DFT-r2SCAN gives CaMg5 (P6/mmm) a volume of 26.6 Å³ per atom.

DFT-r2SCAN predicts that Sr10InRu4O20 (I4/m) has a saturation magnetization of 0.21 T and a P(E$_{F}$) of -100 %.